Formula, Symmetry, Case, Method, Result
Li₆AsSb(11-20) slab, P-6m2, 4.5 Å thick film, r2SCAN, E_surf 0.52 J m-2
Mg₃RhZn₈, Cm, "neutral zinc vacancy (V_{Zn}) (site 1 of 4), 36-atom simulation cell", r2SCAN, average outward displacement of the defect's nearest neighbors -0.300 Å; displacement d_max of the most displaced host atom 0.434 Å